{"formula": "CNH₂* → CNH* + H* on Si-terminated TiSi(210) (b < c < a)", "xc": "r²SCAN+rVV10//rev-vdW-DF2", "remark": "the same calculation in rev-vdW-DF2 missed its lab check", "activation barrier from the adsorbed reactant [eV]": 1.22}
{"formula": "monoclinic HfO2", "sg": "P21/c", "case": "interstitial Cu, charge 0, spin 1/2, about C1 symmetry, nucleus: Cu with 4 O at 1.95 to 2.37 Å and 4 Hf at 2.57 to 2.74 Å, part of the defect and with the most spin", "xc": "PBEsol on HSE06 geometries", "remark": "transition-metal guests' couplings missed their lab check; this charge is never the stable one", "isotropic ⁶³Cu hyperfine coupling a [MHz]": 1924, "axial ⁶³Cu hyperfine coupling b (A∥ = a + 2b) [MHz]": 35.5}